Simulation summary

1. wurtzite indium monoarsenide in P6_3mc, No. 186, substitutional Cr impurity at the In site, 1 in 18: DFT-PBEsol substitution energy E_sub 1.6 eV
2. AlGaB2P4 in Pm, No. 6, neutral antisite Al on the Ga sublattice, 64-atom cell, from the pure elements: DFT-r2SCAN ΔE_f -0.3 eV
3. AlTi2N in P6_3/mmc, No. 194: N12 average DOS within approximately ±0.4 eV of the Fermi level 0.471 states/eV per atom
4. copper germanium sulphide in Cm, No. 8, substitutional Pd impurity at the Ge site, 1 in 5: DFT-r2SCAN lattice parameter a 6.481 Å, cell length b 11.04 Å, c lattice constant 3.751 Å, ⟨d⟩ from the doped site to its 4 NNs 2.349 Å, atomic volume change ΔΩ/Ω_0 -0.302 %